DFT results

compound  space group  functional  remark  energy of mixing from Zr5IrGa2 and V5IrGa2 in the I4/mmm structure [meV/atom]
Zr4VIrGa2  I4/mmm  DFT (r2SCAN)  doubtful: the cell and its end members may not have kept one structure  -67.76